Calculated properties

film of P21/m MoTe2(001) on Pnma MoGe2(001), coincidence cell 2 by r2SCAN+rVV10 => ideal work of separation 1.40 J/m^2, shortest distance across the interface 2.66 Å, contact potential difference 0.435 eV
film of P-4m2 AlGaAs2(112) [zincblende (110)] on P63/mmc LaSeF(10-10) by r2SCAN+rVV10 => ideal work of separation 0.655 J/m^2, shortest distance across the interface 1.73 Å, interfacial dipole 1.19 eV
NiAl(110) bonded to Ti-terminated Ti2SnC(0001) (211 MAX structure) by r2SCAN+rVV10 => ideal work of separation 4.04 J/m^2, work of adhesion (capped at twice the metal surface energy) 4.00 J/m^2, angle of contact 0 °, equilibrium interfacial distance d0 2.30 Å
film of Fd-3m LaRh2(100) on Pm-3m SrTl(100) by r2SCAN+rVV10 => ideal work of separation 2.35 J/m^2, shortest distance across the interface 2.60 Å, contact potential difference -0.000811 eV
Pa-3 CuS2(100) on R-3m LiPb(10-11) by r2SCAN+rVV10 => ideal work of separation 1.43 J/m^2, shortest distance across the interface 2.37 Å, contact potential difference 2.34 eV
Ni(111) bonded to CaWO4(001) (scheelite structure) by r2SCAN+rVV10 (remark: this method failed a lab check: a work of adhesion's change between two substrates) => ideal work of separation 0.860 J/m^2, work of adhesion (capped at twice the metal surface energy) 0.859 J/m^2, angle of contact 131 °
Pm-3m ZrRu(111) on R-3m Bi(0001) by r2SCAN+rVV10 => ideal work of separation 2.68 J/m^2, shortest distance across the interface 2.87 Å, contact potential difference -0.0355 eV
Ca(001) on Ti-ended Ti2AlN(0001) (211 MAX structure) by r2SCAN+rVV10 => ideal work of separation 2.06 J/m^2, work of adhesion (capped at twice the metal surface energy) 1.10 J/m^2, angle of contact 0 °, equilibrium interfacial distance d0 2.81 Å